DFT results

The reaction O-[C4H12NSi]* + Ru(EtCp)2 → O-Ru(EtCp)* + [C4H12NSi]EtCp (Ru(EtCp)2 = bis(ethylcyclopentadienyl)ruthenium) at a full inhibitor layer of bis(dimethylamino)dimethylsilane (bound by SiMe2(NMe2)2 + H* → SiC4H12N* + C2H7N; 1.9 per nm²) on disordered RuO2 layer on Ru(0001), with 3.8 OH per nm² (a model of ruthenium's native oxide) (1.57 nm² cell) was studied in r²SCAN+rVV10 (remark: not checked against measurements; from a constrained structure, not a true saddle; one patch of a glass that a learned potential made), where its transition-state energy referenced to the reactants at infinite separation equals 4.47 eV and its reaction barrier from the adsorbed state equals 5.30 eV. (2,4-dimethylpentadienyl)(ethylcyclopentadienyl)ruthenium adsorbed on monoclinic ZrO₂(1̄11), hydroxylated (4.5 bridging OH per nm²) (A = 1.33 nm² per cell) was studied in transition-state theory on HSE06-D3(BJ)//r²SCAN+rVV10 (remark: not checked against measurements), where its k_B T² d ln k_des/dT for molecular desorption at 250 °C equals 1.14 eV, its log10(k_des/s⁻¹) for molecular desorption at 150 °C equals 4.6, its log10(k_des/s⁻¹) for molecular desorption at 250 °C equals 7.2, its log10(k_des/s⁻¹) for molecular desorption at 350 °C equals 8.9 and its log10(k_des/s⁻¹) for molecular desorption at 450 °C equals 10.2. Within ωB97M-V//r²SCAN+rVV10, the reaction Mo(cht)(CO)2* + H2 → MoH(CO)2(cht·H)* (with further changes of bonds) on amorphous Ta₂O₅ at an OH density of 4.7 per nm² with adsorbed Mo(cht)(CO)₂*, formed by loss of CO from Mo(cht)(CO)₃ (A = 1.27 nm² per cell) (remark: not checked against measurements; a higher saddle may lie on the way; one patch of a glass that a learned potential made; other bonds change too; the slab has a lower form) is found to have a reaction barrier from the adsorbed state of 1.68 eV and a transition-state energy referenced to the reactants at infinite separation of 1.52 eV. The reaction Si-H* + MoOCl4 → Si-(MoOCl4·H)* on Si(110), with one H on each top Si atom (1.25 nm² cell, gas at 10 Pa) was studied in transition-state theory on optB88-vdW//r²SCAN+rVV10 (remark: r2SCAN+rVV10 missed its lab check on sticking probabilities; an electron probably moves on adsorption; the path was followed in a higher electronic state; with estimated vibrations), where its log10 of the rate constant from the adsorbed state in s⁻¹ at 250 °C equals 3.3. Within transition-state theory on rev-vdW-DF2//r²SCAN+rVV10, (diisopropylamino)silane adsorbed on a full inhibitor layer of aniline (bound by aniline → C6H6N* + ½ H2; 2.7 per nm²), less one molecule per cell, on clean W(110) (A = 1.48 nm² per cell) (remark: not checked against measurements; with estimated vibrations) is found to have a k_B T² d ln k_des/dT for molecular desorption at 250 °C of 3.34 eV, a log10(k_des/s⁻¹) for molecular desorption at 150 °C of -21.1, a log10(k_des/s⁻¹) for molecular desorption at 250 °C of -13.5 and a log10(k_des/s⁻¹) for molecular desorption at 350 °C of -8.3. The reaction C4H11O3Si* + H2 → Si(nBu)(OH)3 + H* at a full inhibitor layer of butyltrihydroxysilane (bound by Si(nBu)(OH)3 → SiC4H11O3* + ½ H2; 5.6 per nm²) on bare TiN(100) (1.78 nm² cell, gas at 10 Pa) was studied in transition-state theory on optB88-vdW//r²SCAN+rVV10 (remark: r2SCAN+rVV10 missed its lab check on layers' densities and losses; a higher saddle may lie on the way), where its log10 of the site-normalised net rate (s⁻¹) at 150 °C, parallel reactions not considered equals -32.1, its log10 of the site-normalised net rate (s⁻¹) at 250 °C, parallel reactions not considered equals -25.4, its log10 of the site-normalised net rate (s⁻¹) at 350 °C, parallel reactions not considered equals -20.8 and its log10 of the site-normalised net rate (s⁻¹) at 450 °C, parallel reactions not considered equals -17.4. Within transition-state theory on HSE06-D3(BJ)//r²SCAN+rVV10, the reaction O-H* + Ru(PhEt)(Et-chd) → O-Ru(Et-chd)(PhEt·H)* (Ru(PhEt)(Et-chd) = (1-ethyl-1,4-cyclohexadiene)(ethylbenzene)ruthenium) on amorphous Si2N2O with 1.7 NH2, 3.4 OH and 3.4 NH per nm² (1.18 nm² cell, gas at 10 Pa) (remark: r2SCAN+rVV10 missed its lab check on sticking probabilities; a higher saddle may lie on the way; a lower path may exist; an unconfirmed saddle; crowded by its periodic images; from a constrained structure, not a true saddle; its edge-sharing tetrahedra may be unusually reactive; one patch of a glass that a learned potential made; the slab has a lower form; with estimated vibrations) is found to have a log10 of the rate constant from the adsorbed state in s⁻¹ at 250 °C of -5.0. MoCl5 adsorbed on θ-TaN(0001), with a full layer of NH in the places of the next N (A = 0.89 nm² per cell) was studied in transition-state theory on r²SCAN+rVV10 (remark: not checked against measurements; crowded by its periodic images; includes a change of the surface's moments; the adsorbed molecule is an ion), where its k_B T² d ln k_des/dT for molecular desorption at 250 °C equals 2.04 eV, its log10 of the pre-exponential factor for molecular desorption in s⁻¹ at 250 °C equals 16.9, its log10(k_des/s⁻¹) for molecular desorption at 150 °C equals -7.4, its log10(k_des/s⁻¹) for molecular desorption at 250 °C equals -2.7, its log10(k_des/s⁻¹) for molecular desorption at 350 °C equals 0.4 and its log10(k_des/s⁻¹) for molecular desorption at 450 °C equals 2.6.